β-Si3N4(0001) with 6.0 NH2 and 6.0 NH per nm², etch step (*N)2(*NH)Si(OH) + HCl(g) → (*N)2SiCl(OH)···*NH2 (HCl adding across the Si-N back bond (to *NH)), 1.50 nm² cell
functional: HSE06-D3(BJ)//r2SCAN+rVV10 with a CCSD(T) cluster correction
remark: not checked against measurements; a proton is already shared or passed in the adsorbed state
energy of adsorption before reaction (negative = favourable): -0.82 eV

2×2 Si(111) (adatoms plus rest atoms), clean, etch step SF6(g) → 2 F (each on 1 Si) + SF4 (near the surface, with no covalent bond to it), with the surface's Si-Si parted (SF6 breaking its S-F bond), lateral cell area of 1.54 nm²
functional: rev-vdW-DF2//r2SCAN+rVV10
remark: not checked against measurements
adsorption energy of the reactant in the initial state, negative when bound: -0.24 eV
energy change from the separated reactants to the product: -4.48 eV

bare α-Al2O3(0001), ligand transfer O* + COF2 → O-COF* + F*, which hands F to a top Al atom (originally bonded to 3 O), 1.37 nm² cell
functional: r2SCAN+rVV10
remark: not checked against measurements
adsorption energy of the reactant in the initial state, negative when bound: -1.33 eV
energy change from the separated reactants to the product: -2.28 eV
ΔE (separated reactants → product, best site): -2.83 eV

clean InP(110) surface, reaction Si2H6(g) → SiH3* + SiH3* (dissociative adsorption; SiH3 goes to the In atom and SiH3 to the P atom) at two top atoms that face each other across a trough (bare In and bare P), periodic cell with a 1.47 nm² cross section
functional: r2SCAN+rVV10
remark: not checked against measurements
pre-reaction adsorption energy (negative = energetically favorable): -0.63 eV
relative energy of the product (non-interacting reactants taken as zero): -0.64 eV

monoclinic ZrO<sub>2</sub>(-111) with a bridging hydroxyl coverage of 4.5 OH/nm², reaction O-Zr(C5H5)(NMe2)2* + O3 → O-Zr(C5H5)(NMe2)(NMeCH2-OOOH)* (oxidant's insertion; following O-H* + ZrCp(NMe2)3 → O-Zr(C5H5)(NMe2)2* + HNMe2; the grafted Zr is bonded to two O of the surface), 1.33 nm² slab cell
functional: r2SCAN+rVV10
remark: not checked against measurements; an electron probably moves on adsorption; the surface has already gained unpaired spins
ΔE<sub>ads</sub> before reaction (negative if bound): -1.43 eV

α-cristobalite SiO<sub>2</sub>(101) slab with 4.9 single Si–OH groups per square nanometer of surface, reaction O-WF5* + iPrOH → O-WF4(OiPr)* + HF (co-reactant's ligand exchange; following O-H* + WF6 → O-WF5* + HF; the grafted W is bonded to one O of the surface), periodic cell with a 1.63 nm² cross section
functional: RPBE//r2SCAN+rVV10
remark: not checked against measurements
pre-reaction adsorption energy (negative = energetically favorable): -0.36 eV
energy of reaction ΔE<sub>r</sub> (reactants and products both separated): 0.11 eV
E(separated products) − E(separated reactants) at the best site found: 0.11 eV
reaction energy ΔE from non-interacting reactants to adsorbed products, desorption not included: 0.08 eV
ΔE for desorption of the volatile product: 0.03 eV

Si0.5Ge0.5(100)-(2×1), with one H on each dimer atom, etch step H2O2(g) → H2O (near the surface, with no covalent bond to it) + O (on the site's neighbour Si and a further Ge), with the surface's Si-Ge parted (the first reaction of H2O2 near the Si-Si back bond of (*Ge)(*GeH)(*Si)SiH), near the site: one Si that starts bonded to Si at 2.36, Si at 2.36, Si at 2.39 and Ge at 2.41 Å, 1.22 nm² cell
functional: RPBE//r2SCAN+rVV10
remark: not checked against measurements; one random arrangement of the alloy
energy of adsorption before reaction (negative = favourable): 0.15 eV
E<sub>rxn</sub> (product minus isolated reactants): -3.28 eV

monoclinic HfO<sub>2</sub>(-111) with a hydroxylated surface: terminal OH 2.3 nm⁻², bridging OH 2.3 nm⁻², H<sub>2</sub>O 2.3 nm⁻², reaction O-H* + Zr(NMe2)4 → O-Zr(NMe2)3* + HNMe2 (first ligand exchange), 1.31 nm² slab cell
functional: HSE06-D3(BJ)//r2SCAN+rVV10
remark: not checked against measurements; other bonds change too
ΔE<sub>ads</sub> before reaction (negative if bound): -1.63 eV
E<sub>rxn</sub> (separated products vs. separated reactants): -2.04 eV
product-complex energy relative to the separated reactants (products adsorbed, not yet desorbed): -1.79 eV

H/Ge(111) at a coverage of one H on every top-layer Ge atom, etch step (*Ge)GeH3 + HCl(g) → *GeH + GeH3Cl(g) (HCl breaking the last Ge-Ge back bond), periodic slab with a lateral area of 1.25 nm²
functional: r2SCAN+rVV10
remark: not checked against measurements
energy of adsorption before reaction (negative = favourable): -0.13 eV
energy of reaction for infinitely separated reactants and products: -0.07 eV
adsorbed product complex energy with respect to the isolated reactants: -0.26 eV
energy required to desorb the volatile reaction product: 0.20 eV

clean MgO(100), ligand transfer O* + TaF5 → O-TaF4* + F*, which hands F to a top Mg atom (originally bonded to 5 O), lateral cell area of 1.41 nm²
functional: ωB97M-V//r2SCAN+rVV10
remark: not checked against measurements
adsorption energy of the reactant in the initial state, negative when bound: -3.31 eV
energy change from the separated reactants to the product: -0.60 eV

otherwise H-terminated Ge(001)-(2×1), reaction AsH3(g) → AsH2* + H* (dissociative adsorption; AsH2 goes to the Ge atom and H to the Sn atom) at the two atoms of one dimer (bare Ge and bare Sn), 2.56 nm² slab cell
functional: HSE06-D3(BJ)//r2SCAN+rVV10 with a ωB97M-V cluster correction
remark: not checked against measurements
ΔE<sub>ads</sub> before reaction (negative if bound): -0.87 eV
energy change on going from the separated reactants to the product: -1.68 eV

bare (010) surface of α-MoO<sub>3</sub>, ligand transfer O* + CH3COCl → O-CO(CH3)* + Cl*, which hands Cl to a top Mo atom (originally bonded to 6 O), lateral cell area of 1.29 nm²
functional: rev-vdW-DF2//r2SCAN+rVV10
remark: not checked against measurements; the slab may be too thin
adsorption energy of the reactant in the initial state, negative when bound: -0.29 eV
energy change from the separated reactants to the product: 0.38 eV

clean InAs(001)(2×4)-β2, reaction CBr4(g) → CBr3* + Br* (dissociative adsorption; CBr3 goes to the As atom and Br to the In atom) at a threefold atom at the trench's edge and the dimer atom that it bears (bare In and bare As), 2.96 nm² slab cell
functional: RPBE//r2SCAN+rVV10
remark: not checked against measurements
ΔE<sub>ads</sub> before reaction (negative if bound): 0.11 eV
energy change on going from the separated reactants to the product: -1.25 eV

clean anatase TiO<sub>2</sub> (101) surface, reaction NH3 → NH2* + H* (dissociative adsorption), periodic cell with a 1.16 nm² cross section
functional: RPBE//r2SCAN+rVV10
remark: not checked against measurements
pre-reaction adsorption energy (negative = energetically favorable): -0.68 eV
relative energy of the product (non-interacting reactants taken as zero): 0.50 eV
reaction energy from separated reactants to product at the most stable site found: 0.45 eV

amorphous AlOF, ligand transfer F* + SiHCl(CH3)2 → H* + SiFCl(CH3)2, which hands H to a top Al atom (originally bonded to 4 F and 2 O), 1.39 nm² cell
functional: ωB97M-V//r2SCAN+rVV10
remark: not checked against measurements; one site of one small amorphous model; the starting site has a lower form
adsorption energy of the reactant in the initial state, negative when bound: -0.89 eV
reaction energy at infinite separation of both reactants and products: 0.49 eV
final-state energy before desorption, relative to the separated reactants: 0.57 eV

HfF4(100), ligand transfer F* + AlCl(CH3)2 → CH3* + AlFCl(CH3), which hands CH3 to a top Hf atom (originally bonded to 6 F; already with 2 CH3 in place of as many F), 1.52 nm² cell
functional: HSE06-D3(BJ)//r2SCAN+rVV10
remark: not checked against measurements
adsorption energy of the reactant in the initial state, negative when bound: -1.51 eV
overall reaction energy for the lowest-energy surface structure found, separated reactants to separated products: 1.11 eV

clean (001)-oriented slab of monoclinic WO<sub>3</sub>, etch step *W + *OH + HF(g) → *W-F + H2O(g) (HF turning OH into H2O; once the site has reacted with 1 HF), lateral cell area of 1.08 nm²
functional: ωB97M-V//r2SCAN+rVV10
remark: not checked against measurements
adsorption energy of the reactant in the initial state, negative when bound: -0.79 eV
reaction energy at infinite separation of both reactants and products: 1.39 eV
E<sub>rxn</sub> at the best site found, isolated reactants to isolated products: 0.05 eV
final-state energy before desorption, relative to the separated reactants: -0.86 eV

β-ZrF4(100) with one added ZrF4 unit, ligand transfer F* + TiCl4 → Cl* + TiFCl3, which hands Cl to the added Zr atom (originally bonded to 6 F; already with 2 Cl in place of as many F), 1.54 nm² cell
functional: r2SCAN+rVV10
remark: not checked against measurements
adsorption energy of the reactant in the initial state, negative when bound: -0.93 eV
final-state energy before desorption, relative to the separated reactants: -0.33 eV

clean SnO<sub>2</sub>(110) (rutile), ligand transfer O* + PF5 → O-PF4* + F*, which hands F to a top Sn atom (originally bonded to 5 O), lateral cell area of 1.29 nm²
functional: ωB97M-V//r2SCAN+rVV10
remark: not checked against measurements; sensitive to the slab's thickness
adsorption energy of the reactant in the initial state, negative when bound: -1.88 eV
energy change from the separated reactants to the product: -1.90 eV

clean GaAs(001)-c(4×4)α surface, reaction AsH2C(CH3)3(g) → AsHC(CH3)3* + H* (dissociative adsorption; AsHC(CH3)3 goes to the Ga atom and H to the As atom) at the two atoms of one dimer (bare Ga and bare As), at the center dimer of a dimer block, 1.28 nm² supercell
functional: HSE06-D3(BJ)//r2SCAN+rVV10
remark: not checked against measurements
ΔE<sub>ads</sub> before reaction (negative if bound): -1.37 eV
energy change on going from the separated reactants to the product: -1.11 eV

LaCl<sub>3</sub>(10-10), ligand transfer Cl* + Zn(C2H5)2 → C2H5* + ZnCl(C2H5), which hands C2H5 to a top La atom (originally bonded to 8 Cl), lateral cell area of 1.96 nm²
functional: rev-vdW-DF2//r2SCAN+rVV10
remark: not checked against measurements
adsorption energy of the reactant in the initial state, negative when bound: -0.73 eV
reaction energy at infinite separation of both reactants and products: 1.00 eV
final-state energy before desorption, relative to the separated reactants: 0.16 eV
desorption energy of the gaseous reaction product: 0.83 eV

diamond(100)-(2×1), with one H on each dimer atom, etch step (*C)2(*CH)CH + H(g) → (*C)(*CH)CH2 + *C• (H• breaking the C-C back bond), 1.01 nm² cell
functional: HSE06-D3(BJ)//r2SCAN+rVV10
remark: not checked against measurements
adsorption energy of the reactant in the initial state, negative when bound: 0.00 eV
energy change from the separated reactants to the product: 0.70 eV

monolayer MoS2, with one top S in 16 missing, reaction ZnEt2 → ZnEt* + Et* (dissociative adsorption), 1.40 nm² cell
functional: rev-vdW-DF2//r2SCAN+rVV10
remark: not checked against measurements
ΔE<sub>ads</sub> before reaction (negative if bound): -0.54 eV
ΔE<sub>rxn</sub> from the separated reactants to the product, at the most favourable site found: 0.48 eV

bare Ni(111), reaction SiMe3(NMe2) → SiMe3* + NMe2* (dissociative adsorption), 0.83 nm² cell
functional: RPBE//r2SCAN+rVV10
remark: not checked against measurements
ΔE<sub>ads</sub> before reaction (negative if bound): 0.67 eV
ΔE<sub>rxn</sub> from the separated reactants to the product, at the most favourable site found: 0.79 eV

hydroxylated wurtzite ZnO(10-10), with 3.0 terminal OH, 3.0 bridging OH and 3.0 H2O per nm², reaction O-H* + MoO2Cl2 → O-MoO2Cl* + HCl (first ligand exchange), periodic cell with a 1.34 nm² cross section
functional: RPBE//r2SCAN+rVV10
remark: not checked against measurements; includes a rearrangement of the surface; other bonds change too
pre-reaction adsorption energy (negative = energetically favorable): 0.05 eV

hexagonal La<sub>2</sub>O<sub>3</sub>(0001) hydroxylated to 10.0 OH/nm², reaction O-ZrCl3* + H2O → O-ZrCl2(OH)* + HCl (co-reactant's ligand exchange; following O-H* + ZrCl4 → O-ZrCl3* + HCl; the grafted Zr is bonded to one O and two OH of the surface), 1.20 nm² slab cell
functional: RPBE//r2SCAN+rVV10
remark: not checked against measurements
ΔE<sub>ads</sub> before reaction (negative if bound): -0.40 eV
E<sub>rxn</sub> (separated products vs. separated reactants): 0.55 eV
product-complex energy relative to the separated reactants (products adsorbed, not yet desorbed): 0.47 eV
energy cost of desorbing the gaseous product from the surface: 0.08 eV

LiF(100), ligand transfer F* + TiBr4 → Br* + TiFBr3, which hands Br to a top Li atom (originally bonded to 5 F), lateral cell area of 1.18 nm²
functional: HSE06-D3(BJ)//r2SCAN+rVV10
remark: not checked against measurements
adsorption energy of the reactant in the initial state, negative when bound: -0.92 eV
reaction energy at infinite separation of both reactants and products: -0.02 eV

MgF<sub>2</sub>(110), ligand transfer F* + GaCl3 → Cl* + GaFCl2, which hands Cl to a top Mg atom (originally bonded to 5 F), lateral cell area of 1.58 nm²
functional: rev-vdW-DF2//r2SCAN+rVV10
remark: not checked against measurements
adsorption energy of the reactant in the initial state, negative when bound: -1.39 eV